Calculated properties

Pd₄Te (space group Fdd2, No. 43)
functional: DFT (PBEsol)
enthalpy of formation: -0.2 eV atom⁻¹

TaNb₄Ga₃(1 0 1) slab (space group I4/mcm, No. 140), 6.8 Å film
functional: HSE06 hybrid DFT
work function: 3.9 eV

HfNbInC (space group P3̄m1, No. 164), neutral Nb self-interstitial (Nbᵢ), 32-atom cell, from the pure elements
functional: HSE06 hybrid DFT
remark: doubtful: it includes the strain energy of another functional's geometry
formation enthalpy: 5.4 eV

Co2Pt (space group Pnma)
functional: DFT (PBEsol)
density of states within about 0.4 eV of the Fermi energy: 1.109 states/eV per atom
spin polarization P close to the Fermi level: -51.20 %
largest on-site spin moment: 1.794 μ_B

Ca₆In₂O (space group Fm3̄m, No. 225)
functional: DFT (PBEsol)
remark: doubtful
density of states within about 0.4 eV of the Fermi energy: 0.714 states/eV per atom

TiTaMoIr(1 1 0) slab (space group F4̄3m, No. 216), 6.6 Å film
functional: r2SCAN meta-GGA
density of states within about 0.2 eV of the Fermi energy: 0.798 states/eV per atom

Ba₈ZnGa₂ (space group C2/m, No. 12)
functional: DFT (PBEsol)
lowest zone-center optical phonon frequency (negative if imaginary): 27.45 cm-1

V₃Ga₂(1 0 0) slab (space group P4/mbm, No. 127), 9.8 Å film
functional: HISS
remark: doubtful: it includes the strain energy of another functional's geometry
E_surf: 2.7 J/m²